crystal; space group; system; functional; remark; result
Heusler Co2FeGa; -; gold incorporated on the iron sublattice, site fraction 1/8; r²SCAN; doubtful: it includes the strain energy of another functional's geometry; substitution energy E_sub 1.80 eV
tetragonal MoNb2NiTi2; P4mm; -; HSE06; -; average volume per atom 15.7 Å³/atom
orthorhombic Mn3Ni5Pt2; Pmmm; (110) slab, 8.4 Å thick; LDA; -; workfunction 4.97 eV
tetragonal AgC2Rb; P4/mmm; (110) slab, 15.8 Å thick; r²SCAN; -; ionization potential (IP) 5.08 eV
monoclinic AsCuK4LiSb; Cm; -; PET-OMat-S (machine-learned potential); -; ΔH_f -0.41 eV/atom
trigonal Cd4Hg3MgS8; P3m1; antimony incorporated on the mercury sublattice (site 3 of 3), site fraction 1/9; optB86b-vdW; doubtful: the moment doesn't fit the electron count, so bands are partly filled on this k-mesh; "net spin magnetic moment per cell 0.556 μB; largest local spin magnetic moment μ_spin 0.135 μB"
monoclinic As4GaIn4P; Cm; -; PBEsol; -; bulk modulus B 60 GPa
tetragonal Ag2BaZn2; I4/mmm; (100) slab, 9.4 Å thick; r2SCAN+SOC; -; workfunction 3.22 eV